Computed values

Formula & Case & Method & Remark & Result \\
\hline
methyl-terminated amorphous SiO2 with residual OH (2.8 Si-CH3 and 1.4 OH per nm²), a model of SiOCH & reaction imidazole → N2C3H3* + H* (by N-H scission, opening one of the surface's Si-O bonds), in-plane cell area 1.45 nm² & HSE06-D3(BJ)//r2SCAN+rVV10 & r2SCAN+rVV10 missed its lab check on barriers; a lower path may exist; one patch of a glass that a learned potential made; the slab may have a lower form & transition-state energy relative to the adsorbed state 2.67 eV; ΔE‡ relative to the separated reactants 1.54 eV \\
bare Ru(0001) surface & reaction C4H9S* → C4H9* + S* at a full inhibitor layer of butanethiol (bound by BuSH → C4H9S* + ½ H2; 5.7 per nm²), in-plane cell area 1.57 nm² & r2SCAN+rVV10 & this method missed its lab check on layers' densities and losses & activation energy 0.73 eV \\
clean α-MoO3(010) & ligand transfer O* + SOCl2 → O-SOCl* + Cl*, which hands Cl to a top Mo atom (originally bonded to 6 O), 1.29 nm² slab cell & ωB97M-V//r2SCAN+rVV10 & not checked against measurements; a lower path may exist; the slab may be too thin & intrinsic barrier from the adsorbed state 2.20 eV; saddle-point energy relative to the separated reactants 1.91 eV; barrier height for the reverse reaction 0.34 eV; effective barrier, defined as the largest rise from any state to a later state 2.20 eV \\
Cu2O(100) with bridging OH at an areal density of 5.6/nm², standing in for copper's native oxide & reaction O-H* + HfCp2Me2 → O-Hf(C5H5)2Me* + CH4 (HfCp2Me2 = bis(cyclopentadienyl)dimethylhafnium), in-plane cell area 1.43 nm² & rev-vdW-DF2//r2SCAN+rVV10 & r2SCAN+rVV10 missed its lab check on barriers & transition-state energy relative to the adsorbed state 0.48 eV; ΔE‡ relative to the separated reactants -0.27 eV \\
amorphous Al2O3 & reaction Al-O + NH3 → Al-NH2 + H-O of one molecule with one Al-O bond, at one 1.91 Å bond picked as typical, with the attacked Al bonded to 5 O, and the leaving O to 4 Al at angles of 91°, 92° and 156° to the bond & r2SCAN+rVV10 & barely checked against measurements; a learned potential made the glass; other bonds change too; probably about 0.2 eV too low, to judge by coupled cluster on molecules; the search is unsure in glasses with a metal; includes the molecule's move from another atom, where it may react more easily; the attacked bond doesn't fully break; the starting state may be no true minimum & activation energy E_a from the lowest-energy pre-reaction state at the bond 1.64 eV \\
wurtzite-phase ZnO (10-10) surface without adsorbates & etch step CH2F2(g) → CH2F (on 1 O and 1 Zn) + F (on 1 Zn) (CH2F2 breaking its C-F bond), A_cell = 1.34 nm² & r2SCAN+rVV10 & not checked against measurements & ΔE‡ relative to the adsorbed reactants 1.49 eV; saddle-point energy relative to the separated-reactant asymptote 0.77 eV; backward barrier 2.40 eV \\
bare W(110) surface & reaction Mo(C6H6)2 → Mo(C6H6)* + C6H6*, in-plane cell area 1.13 nm² & rev-vdW-DF2//r2SCAN+rVV10 & r2SCAN+rVV10 missed its lab check on barriers; a higher saddle may lie on the way; crowded by its periodic images; the adsorbed molecule has a nearly broken bond & transition-state energy relative to the adsorbed state 1.42 eV \\
otherwise adsorbate-free GaAs(110) surface & reaction PH2* → PH* + H* (decomposition of an adsorbed fragment; the group's H moves to a surface As atom that is three or more bonds from its site, and its P atom bonds to a surface Ga atom that is two bonds from its site) at two bonded surface atoms (Ga-PH2 and As-H), in-plane supercell area 1.35 nm² & r2SCAN+rVV10 & this method missed its lab check on barriers & activation barrier 1.80 eV; reverse activation barrier E_a(rev) 0.42 eV \\
OH-terminated amorphous Ta2O5 (4.7 OH nm⁻²) & reaction O-H* + MoCl5 → O-MoCl4* + HCl, in-plane cell area 1.27 nm² & HSE06-D3(BJ)//r2SCAN+rVV10 & r2SCAN+rVV10 missed its lab check on barriers; a higher saddle may lie on the way; includes a surface proton's move; one patch of a glass that a learned potential made; other bonds change too; the slab has a lower form & transition-state energy relative to the adsorbed state 0.33 eV \\
InP(100)-(2×2), ending in P dimers with one H each & etch step *In + *PH + HCl(g) + H2O(g) → *In-Cl + *PH-H + H2O(g) (HCl splitting its H-Cl bond over In and PH, with H2O as the proton's relay), 1.39 nm² slab cell & HSE06-D3(BJ)//r2SCAN+rVV10 & not checked against measurements; a lower path may exist & intrinsic barrier from the adsorbed state 0.83 eV; saddle-point energy relative to the separated reactants -0.08 eV; activation energy of the reverse reaction, measured from the adsorbed products 1.04 eV \\
otherwise clean Si0.5Ge0.5(001)-2×1, strained to the lattice of Si (−2.0%) & reaction PH* → P* + H* (decomposition of an adsorbed fragment; the group's H moves to a surface Si atom that is two bonds from its site) bridging the two atoms of one dimer (Si and Si), 2.36 nm² cell & rev-vdW-DF2//r2SCAN+rVV10 & r2SCAN+rVV10 missed its lab check on barriers; one random arrangement of the alloy; the path was followed in a higher electronic state & activation barrier 0.97 eV; reverse activation barrier E_a(rev) 0.89 eV \\
bare TiN(100) & reaction BuCHCH2 → C6H11* + H* (by C-H scission, on the surface's metal atoms; BuCHCH2 = 1-hexene), 1.16 nm² cell & RPBE//r2SCAN+rVV10 & r2SCAN+rVV10 missed its lab check on barriers; crowded by its periodic images & transition-state energy relative to the adsorbed state 1.38 eV \\
hydrogen-passivated Si(100)-2×1 surface with one hydrogen atom on each dimer atom & etch step (*Si)SiBr3 + HBr(g) → *SiH + SiBr4(g) (HBr breaking the last Si-Si back bond; once the site has reacted with 2 HBr), A_cell = 1.18 nm² & HSE06-D3(BJ)//r2SCAN+rVV10 with a ωB97M-V cluster correction & r2SCAN+rVV10 missed its lab check on barriers; a lower path may exist & ΔE‡ relative to the adsorbed reactants 2.15 eV; saddle-point energy relative to the separated-reactant asymptote 1.91 eV; overall activation energy (maximum energy rise from any state to any later state, desorption included) 2.15 eV \\
stepped 4H-SiC(000-1) surface with bilayer steps, H-terminated except at the reaction site & reaction SiH3* + H* → SiH2* + H2(g) (elimination from an adsorbed fragment; the group's H leaves with the other site's H) at an atom of a step's edge and the lower terrace's nearest (Si-SiH3 and C-H), in-plane supercell area 2.62 nm² & rev-vdW-DF2//r2SCAN+rVV10 & not checked against measurements & activation barrier 2.97 eV; reverse reaction barrier relative to the adsorbed product state 2.27 eV \\
clean monoclinic ZrO2(-111) surface & etch step CH3F(g) → CH3 (on 1 O) + F (on 1 Zr) (CH3F breaking its C-F bond), 1.33 nm² slab cell & HSE06-D3(BJ)//r2SCAN+rVV10 & not checked against measurements & intrinsic barrier from the adsorbed state 1.67 eV; saddle-point energy relative to the separated reactants 1.00 eV; barrier height for the reverse reaction 2.93 eV \\
α-AlF3(01-12) at its fivefold site & ligand transfer F* + GeCl4 → Cl* + GeFCl3, which hands Cl to a top Al atom (originally bonded to 5 F), 1.92 nm² cell & RPBE//r2SCAN+rVV10 & r2SCAN+rVV10 missed its lab check on barriers; a lower path may exist & intrinsic barrier from the adsorbed state 0.59 eV; saddle-point energy relative to the separated reactants 0.93 eV; activation energy of the reverse reaction, measured from the adsorbed products 0.03 eV \\
a-Si2N2O with NH2, OH and NH surface densities of 1.7, 3.4 and 3.4 nm⁻² & reaction O-H* + Ru(tmm)(CO)3 → O-Ru(CO)3(tmm·H)* (Ru(tmm)(CO)3 = tricarbonyl(trimethylenemethane)ruthenium), in-plane cell area 1.18 nm² & r2SCAN+rVV10 & this method missed its lab check on barriers; its edge-sharing tetrahedra may be unusually reactive; one patch of a glass that a learned potential made; the slab has a lower form & transition-state energy relative to the adsorbed state 1.03 eV; ΔE‡ relative to the separated reactants 0.30 eV \\
otherwise hydrogen-terminated Ge(001) 2x1 surface & reaction Cl* + H* → HCl(g) (recombinative desorption) at the two atoms of one dimer (Ge-Cl and Ge-H), in-plane supercell area 2.56 nm² & r2SCAN+rVV10 & this method missed its lab check on barriers; a lower path may exist; no saddle was found & activation barrier 2.12 eV \\
amorphous Si3N4 with 4.3 NH2 and 4.3 NH per nm², carrying the product of Mo(CO)6 → Mo(CO)5* + CO & reaction Mo(CO)5* + H2 → Mo(CO)4(H2)* + CO, in-plane cell area 1.16 nm² & ωB97M-V//r2SCAN+rVV10 & not checked against measurements; its edge-sharing tetrahedra may be unusually reactive; one patch of a glass that a learned potential made; the ligand could probably leave far faster unaided; the slab has a lower form & transition-state energy relative to the adsorbed state 1.23 eV; ΔE‡ relative to the separated reactants 1.12 eV \\
amorphous TiO2 with 4.1 OH per nm², carrying the product of O-H* + MoF6 → O-MoF5* + HF (with that O pulled off the surface in the product's settled form) & reaction MoOF5* + H2 → MoHOF4* + HF, in-plane cell area 1.46 nm² & optB88-vdW//r2SCAN+rVV10 & not checked against measurements; one patch of a glass that a learned potential made; the adsorbed and transition states count from slightly different forms of the surface; the precursor's own reaction is doubtful; the reference surface relaxed to a lower form; the surface rearranged as it relaxed & transition-state energy relative to the adsorbed state 1.52 eV \\
organosilicate glass (SiCOH) with two methyl groups to three Si (modelled as Si27C18O45H54) & reaction Si-CH3 + HCl → Si-Cl + CH4 of one molecule with one Si-CH3 bond, at the bond with the lowest transition state found & rev-vdW-DF2 on r2SCAN+rVV10 geometries & barely checked against measurements; the glass is a bond-switching model; probably about 0.2 eV too low, to judge by coupled cluster on molecules & activation energy E_a from the lowest-energy pre-reaction state at the bond 1.64 eV \\
bare AlN(10-10) & etch step CH3F(g) → CH3 (on 1 N) + F (on 1 Al) (CH3F breaking its C-F bond), 0.93 nm² cell & rev-vdW-DF2//r2SCAN+rVV10 & not checked against measurements & ΔE‡ relative to the adsorbed reactants 0.78 eV; saddle-point energy relative to the separated-reactant asymptote -0.06 eV; backward barrier 3.51 eV \\
bare Cu(111) surface & reaction IiPr → C9H15N2* + H* (by C-H scission; IiPr = 1,3-diisopropylimidazol-2-ylidene), in-plane cell area 1.48 nm² & optB88-vdW//r2SCAN+rVV10 & r2SCAN+rVV10 missed its lab check on barriers & transition-state energy relative to the adsorbed state 1.57 eV; ΔE‡ relative to the separated reactants -0.54 eV \\
5-coordinated surface site of ScF3 (100) & ligand transfer F* + AlCl(CH3)2 → Cl* + AlF(CH3)2, which hands Cl to a top Sc atom (originally bonded to 5 F), 1.62 nm² slab cell & ωB97M-V//r2SCAN+rVV10 & r2SCAN+rVV10 missed its lab check on barriers; a lower path may exist; no saddle was found & intrinsic barrier from the adsorbed state 2.09 eV \\
clean NiAl(110) surface & etch step HBr(g) → Br (on 1 Al and 2 Ni) + H (on 1 Al and 1 Ni) (HBr breaking its H-Br bond), 0.92 nm² slab cell & r2SCAN+rVV10 & not checked against measurements & intrinsic barrier from the adsorbed state 0.05 eV; saddle-point energy relative to the separated reactants -0.24 eV; barrier height for the reverse reaction 1.41 eV \\
Cl-passivated Si0.75Ge0.25(001)-(2×1) strained to the Si lattice constant (−1.0%) & reaction SiCl2(g) + Cl* → SiCl3* (insertion in a surface bond) at a surface Si atom, in-plane supercell area 2.36 nm² & HSE06-D3(BJ)//r2SCAN+rVV10 & not checked against measurements; one random arrangement of the alloy & forward reaction barrier from the adsorbed state 0.29 eV; ΔE_TS with reactants at infinite separation as reference -0.07 eV; reverse activation barrier E_a(rev) 1.70 eV; energetic span of the reaction path (largest rise from any state to a later one) 0.29 eV \\
clean InAs(110) surface & reaction Be (adatom) + In (top layer) → Be (top layer) + In (adatom) (an adatom's exchange into the top layer), in-plane supercell area 1.57 nm² & HSE06-D3(BJ)//r2SCAN+rVV10 & not checked against measurements & activation barrier 0.37 eV; reverse activation barrier E_a(rev) 1.83 eV \\
OH-terminated amorphous HfO2 (6.7 OH nm⁻²) & reaction [C5H7O2]* + Ru(EtCp)2 → EtCp* + [C5H7O2]Ru(EtCp)* (Ru(EtCp)2 = bis(ethylcyclopentadienyl)ruthenium) at a full inhibitor layer of acetylacetone (enol) (bound by Hacac + OH* → C5H7O2* + H2O; 3.3 per nm²), less one molecule per cell,, in-plane cell area 1.19 nm² & rev-vdW-DF2//r2SCAN+rVV10 & not checked against measurements; crowded by its periodic images; from a constrained structure, not a true saddle; one patch of a glass that a learned potential made & transition-state energy relative to the adsorbed state 5.05 eV \\
bare C54-TiSi2(001) & reaction Hf(NMe2)4 → Hf(NMe2)3* + NMe2* (Hf(NMe2)4 = tetrakis(dimethylamido)hafnium), 1.57 nm² cell & optB88-vdW//r2SCAN+rVV10 & r2SCAN+rVV10 missed its lab check on barriers; the slab has a lower form & transition-state energy relative to the adsorbed state 0.63 eV; ΔE‡ relative to the separated reactants -2.70 eV \\
clean RuAl(110) surface & etch step HCl(g) → Cl (on 2 Ru) + H (on 2 Ru) (HCl breaking its H-Cl bond), 1.00 nm² slab cell & r2SCAN+rVV10 & not checked against measurements; no saddle was found; r2SCAN+rVV10's magnetism here may be an artefact; the barrier from the intact adsorbed state is unknown & activation barrier relative to the initial state 0.00 eV \\
bare Co(0001) surface & reaction MoCp2H2 → MoH(C5H5)2* + H* (MoCp2H2 = bis(cyclopentadienyl)dihydridomolybdenum), in-plane cell area 0.84 nm² & RPBE//r2SCAN+rVV10 & r2SCAN+rVV10 missed its lab check on barriers; crowded by its periodic images; the adsorbed molecule has a nearly broken bond & transition-state energy relative to the adsorbed state 0.39 eV \\
clean GaAs(110) surface & reaction N (adatom) + As (top layer) → N (top layer) + As (adatom) (an adatom's exchange into the top layer), in-plane supercell area 1.35 nm² & RPBE//r2SCAN+rVV10 & not checked against measurements & transition-state energy relative to an intermediate 1.17 eV; reverse activation barrier E_a(rev) 1.33 eV \\